{"compound": "rhombohedral MgSc3Se8Y3", "space_group": "R-3m", "system": "neutral Se vacancy (5-fold site), 30-atom supercell, elemental reference states", "method": "hybrid DFT (HSE06)", "remark": "doubtful: it includes the strain energy of another functional's geometry", "formation energy [eV]": 4.38}
{"compound": "monoclinic Ga8N7P", "space_group": "Cm", "system": "neutral Ga vacancy (site 3 of 6), 32-atom supercell, elemental reference states", "method": "r2SCAN+D3(BJ)", "formation energy [eV]": 4.07}
{"compound": "(010)-oriented monoclinic BrILi2 surface", "space_group": "Cm", "system": "d_slab = 4.3 Å", "method": "hybrid DFT (HSE06)", "⟨dNN⟩ [angstrom]": 2.484, "film thickness measured between the outermost atomic centers [angstrom]": 3.179, "shortest interatomic distance [angstrom]": 2.420}
{"compound": "HgPb2Br4", "space_group": "C2/m", "system": "(001) surface, 14.4 Å film", "method": "DFT (PBEsol)", "calculated minimum vertical band gap [eV]": 2.029}
{"compound": "monoclinic Al5As4Ga3P4", "space_group": "Cm", "method": "hybrid DFT (HSE06)", "calculated bandgap energy [eV]": 1.09}
{"compound": "monoclinic CuPt3", "space_group": "C2/m", "system": "neutral Pt vacancy (next to 12 Pt), 36-atom cell, Pt-rich growth conditions", "method": "DFT (PBEsol)", "formation energy [eV]": 1.01}
{"compound": "hexagonal NTa2", "space_group": "P-31m", "system": "substitutional O on the N site (site 2 of 2), 16.7% O doping", "method": "DFT (r2SCAN)", "lattice parameter a [angstrom]": 5.290, "cell parameter along the c axis [angstrom]": 4.965, "average nearest-neighbor distance at the 6-coordinate dopant site [angstrom]": 2.176, "ΔV/V (per-atom volumes) [%]": 0.267}
{"compound": "monoclinic CoFe9Mn3Ni2", "space_group": "Cm", "method": "MACE-MPA-0 (machine-learned potential)", "transverse sound velocity vt of the polycrystalline aggregate [km/s]": 2.540, "Debye temperature derived from elastic moduli [K]": 376.7}
{"compound": "triclinic AgAu5Sb4Sn4", "space_group": "P-1", "method": "DFT (PBEsol)", "DOS near EF (about ±0.4 eV) [states/eV per atom]": 0.402}
{"compound": "monoclinic S7SeSn3Zr", "space_group": "Pm", "system": "neutral S vacancy (site 6 of 7), supercell size: 36 atoms", "method": "HSE06+D3(BJ)", "calculated largest Eg near the Fermi energy [eV]": 1.129, "calculated electronic gap between occupied and empty levels [eV]": 1.129}
{"compound": "(11-20)-oriented trigonal HgS3TeZn3 surface", "space_group": "P3m1", "system": "d_slab = 6.0 Å", "method": "hybrid DFT (HSE06)", "calculated minimum vertical band gap [eV]": 2.573}
{"compound": "(100)-oriented tetragonal ScTeY surface", "space_group": "P4/nmm", "system": "d_slab = 8.4 Å", "method": "DFT (PBEsol)", "calculated bandgap energy [eV]": 0.00}
{"compound": "monoclinic Ge4Si4Ti3V", "space_group": "C2", "system": "neutral H interstitial, supercell size: 36 atoms", "method": "HSE12", "DOS near EF (about ±0.4 eV) [states/eV per atom]": 0.214}
{"compound": "BaMgSi", "space_group": "Pnma", "method": "revM06", "calculated bandgap energy [eV]": 1.39}
{"compound": "orthorhombic InN4ScY2", "space_group": "Pmm2", "method": "DFT (PBEsol)", "frequency of the lowest Γ-point optical mode (negative values denote imaginary frequencies) [cm-1]": -114.5}
{"compound": "cubic BPd6Zn2", "space_group": "Fm-3m", "method": "BEEF-vdW", "DOS near EF (about ±0.2 eV) [states/eV per atom]": 0.402}